| Formula | Space group | System | measured | Functional | Remark | Result |
|---|---|---|---|---|---|---|
| Sr-Ir-Ni compound SrIrNi | Imma | uniaxial strain ∥ [100]: +1.6% | - | DFT-HSE06 | - | V/N 17.8 Å^3/atom |
| C8H7ClO2Ru | P-1 | +3% equibiaxial strain in (001), other strain components zero | - | rVV10 | - | ΔE vs. the undeformed cell 1.252 meV/atom; mean biaxial stress (tension positive) 0.518 GPa |
| Br6CsI | P-1 | relaxed from P-1 | - | TM | - | formation enthalpy -0.77 eV/atom |
| tantalum niobium chromium nitride TaNb2Cr2N5 | Imm2 | external pressure of 15 GPa | - | DFT-PBEsol | - | V/N 9.3 Å^3/atom |
| Sc-Ru-Ir compound Sc6Ru3Ir2 | Immm | - | - | DFT-PBEsol | - | calculated band gap Eg 0.00 eV |
| La2Mn2O5 | Pbam | +1.5% shear strain between [001] and [010] | - | DFT-r2SCAN | - | calculated band gap Eg 0.00 eV |
| magnesium mercury telluride MgHg2Te3 | P-3m1 | fixed CdHg2Te3 cell | - | BLYP | - | calculated band gap Eg 0.00 eV |
| S2Sc6Se2Te5 | C2/m | external pressure of 0.5 GPa | - | HSE06+D3 | - | calculated band gap Eg 1.17 eV |
| Fe-Pt-Ni compound FePtNi2 | P4/mmm | - | - | DFT (LDA) | - | electronic density of states near the Fermi level (within about 0.2 eV) 0.932 states/eV per atom; spin polarization ratio near the Fermi energy -54.70 %; maximum local spin moment 2.833 Bohr magnetons; MCA energy (positive for easy-axis anisotropy) -0.231 meV/atom; Ku -3.101 MJ/m³; mL (most magnetic element) 0.105 Bohr magnetons |
| SSiU | P4/nmm | +0.8% biaxial strain parallel to (001) | - | LDA (VWN) | - | net magnetic moment μ 0.52 μ_B/atom |
| W | - | uniaxial strain ∥ [110]: -1.5% | - | TM | - | electronic density of states near the Fermi level (within about 0.2 eV) 0.422 states/eV per atom; mean carrier speed at the Fermi energy 8.038 10⁵ m/s; ΔE vs. the undeformed cell 5.490 meV/atom; uniaxial stress (tension positive) -7.024 GPa |
| manganese cobalt boride MnCoB2 | Pmc21 | - | - | DFT-PBEsol | - | formation enthalpy -0.46 eV/atom |
| calcium molybdenum selenide CaMoSe4 | I41/a | - | - | PET-MAD-S 1.6 (machine-learned potential) | - | stiffness matrix element C44 13.30 GPa; Poisson's ratio (Voigt–Reuss–Hill average) 0.339; polycrystalline longitudinal sound velocity 3.486 km/s; polycrystalline shear wave velocity 1.722 km/s; θD from the mean sound velocity 191.4 K |
| Sr-Ca-Cd compound Sr4CaCd | P4/mmm | - | - | PET-OMAD-S (machine-learned potential) | - | V/N 43.1 Å^3/atom |
| Ba2BrSb | R-3m | fixed Ba2BiBr cell | - | DFT-HSE06 | - | calculated band gap Eg 1.69 eV |
| C6H8As2O4 | P21/c | - | - | r²SCAN+D3(BJ) | - | ρ 2.265 g/cm^3; average nearest-neighbor distance 1.160 angstrom; a-axis length 3.192 angstrom; cell length b 8.071 angstrom; cell parameter along the c axis 16.73 angstrom; lattice angle β of the conventional cell 91.15 deg |
| Mn-Fe-Ni compound MnFe5Ni2 | P42/mmc | - | - | DFT-PBEsol | - | formation enthalpy 0.10 eV/atom |
| Al3BNP3 | Cm | -2% biaxial strain parallel to (010) | - | revM06 | - | calculated minimum direct band gap 2.644 eV; median energy of optical transitions 7.366 eV |
| rhenium boride ReB3 | R-3m | +3% biaxial strain parallel to (0001) | - | DFT (LDA) | - | electronic density of states near the Fermi level (within about 0.2 eV) 0.364 states/eV per atom |
| zirconium osmium silicide Zr2OsSi2 | C2/m | - | - | vdW-DF3-opt1 | - | calculated band gap Eg 0.00 eV |
| C12H8AgN5O3 | C2 | at 3 GPa | - | r²SCAN+D3(BJ) | - | a-axis length 26.48 angstrom; cell length b 6.146 angstrom; cell parameter along the c axis 3.353 angstrom; ρ 2.319 g/cm^3; average nearest-neighbor distance 1.191 angstrom; shortest center-to-vertex distance in the H coordination polyhedron 1.077 angstrom |
| tungsten silicide WSi2 | Cmcm | - | WSi2 (I4/mmm): formation enthalpy = -0.317 eV/atom | DFT-PBEsol | - | formation enthalpy -0.17 eV/atom |
| strontium tungsten sulfide SrW2S6 | C2/m | - | - | DFT-PBEsol | doubtful: two programs disagree under PBEsol | hole conductivity effective mass (directional harmonic mean) 0.579 m0 |
| Ta2CrWN2 | P21/m | - | - | SevenNet-0 (machine-learned potential) | - | V/N 11.9 Å^3/atom |